[one-shot HSE06 on r2SCAN+rVV10 orbitals and geometries] a free-standing (001) film of 4 cation layers cut from monoclinic (P21/c) ZrO2, with 2 H2O taken up on each face per 27 Å² cell (remark: not checked against measurements): energy measured from the monoclinic (P21/c) bulk and a reservoir of free H₂O at 0 K = 10.8 meV per cation
[one-shot HSE06 on r2SCAN+rVV10 orbitals and geometries] freestanding (011)-oriented monoclinic HfO₂ (P21/c) thin film with a thickness of 8 cation layers, 2 H₂O adsorbed on each surface per 37 Å² cell (remark: not checked against measurements): energy measured from the monoclinic (P21/c) bulk and a reservoir of free H₂O at 0 K = 44.2 meV per cation
[one-shot HSE06 on r2SCAN+rVV10 orbitals and geometries] freestanding (111)-oriented monoclinic Hf₀.₅Zr₀.₅O₂ (P21/c) thin film with a thickness of 5 cation layers, Hf/Zr in alternate layers, double-sided adsorption, 4 H₂O per side, cell area 49 Å² (remark: not checked against measurements): energy measured from the monoclinic (P21/c) bulk and a reservoir of free H₂O at 0 K = -20.7 meV per cation